First-principles data

clean Si(001)-2×1, strained by −3.0% in its plane, neutral Te atom on Si's site, 2.22 nm² cell; HSE06-D3(BJ)//r²SCAN+rVV10 (remark: r2SCAN+rVV10 missed its lab check; its electronic state is in doubt; may include the trapping of the dopant's carrier); segregation energy from layer 9 to layer 2, negative if favorable -1.68 eV; E_seg, 9th → 3rd layer, between dimer rows (negative if favorable) -0.83 eV; fourth-layer segregation energy between the dimer rows, referenced to the ninth layer, negative if favourable -0.57 eV; E_seg(9→6), negative = favourable -0.24 eV